DFT results

GeSe (amorphous), reaction Ge-Se + H2 → Ge-H + H-Se of one molecule with one Ge-Se bond, one representative site, d(Ge–Se) = 2.52 Å, ∠Ge–Se–Ge = 109°, attacked Ge bound to 3 Se, leaving Se to 2 Ge by r2SCAN+rVV10 (remark: a learned potential made the glass; the attacked bond doesn't fully break) => computed E$_{LUMO}$ − E$_{HOMO}$ at Γ for the TS cell 1.01 eV, computed supercell band gap at Γ in the product state 0.95 eV
amorphous InGaZnO4, reaction Zn-O + H2S → Zn-SH + H-O of one molecule with one Zn-O bond, at one 2 Å bond picked for a low transition state, with the attacked Zn bonded to 4 O, and the leaving O to 1 Ga, 2 Zn and 1 In at angles of 111°, 120° and 122° to the bond by r2SCAN+rVV10 (remark: a learned potential made the glass) => computed Γ-point band gap of the cell before the molecule is introduced 1.32 eV, computed Γ-point electronic gap of the cell in the initial state (molecule in place, not yet reacted) 1.39 eV